Simulation summary

Within r2SCAN molecular dynamics, one impact of a neutral 15 eV Ar atom on initially clean Si(100)-p(2×2) buckled-dimer surface with F at a coverage of 13.5 × 10¹⁴ cm⁻² (incident along the normal, on a line that passes 0.72 Å from F 1.0 Å above the top and 1.81 Å from Si 0.2 Å below the top, slab at 0 K, depths below the host's highest atom, negative above it) (remark: one trajectory, not a mean) is found to have a gain in potential energy (at 320.1 fs) of 6.25 eV.